DFT results

compound & space group & theory & remark & net moment [μB/atom] \\
\hline
hexagonal KRh₆Sb₄ & P6̄m2 & r2SCAN & - & 0.00 \\
orthorhombic NaLaGeSe₄ & Ama2 & r2SCAN & - & 0.00 \\
cubic Rb₃TaO₄ & P2₁3 & r2SCAN+rVV10 & - & 0.00 \\
tetragonal La₄AuSbO₄ & P4/mmm & r2SCAN & - & 0.00 \\
rhombohedral V₂In₇C & R3̄m & r2SCAN & the magnetic order is undecided & 0.00 \\
MgNb2Si2 & P4/mbm & r2SCAN & - & 0.00 \\
trigonal MoO₃ & P31m & r2SCAN & - & 0.00 \\
trigonal RbCd₆ & P3̄1m & r2SCAN+rVV10 & - & 0.00 \\
hexagonal Ta₂MoS₆ & P6̄2m & r2SCAN & - & 0.00 \\
rhombohedral YAuO₂ & R3̄m & r2SCAN+rVV10 & - & 0.00 \\
trigonal HfNb₃GaC₃ & P3m1 & r2SCAN & - & 0.00 \\
triclinic PbSn(BF₄)F₃ & P1 & r2SCAN & - & 0.00 \\